First-principles data

crystal & symmetry & method & formation energy from the elements [eV per atom] \\
\hline
natalyite (NaVSi$_{2}$O$_{6}$) & - & r2SCAN+U & -2.88 \\
Mg$_{3}$MoO$_{6}$ & R$\bar{3}$, no. 148 & r2SCAN & -2.62 \\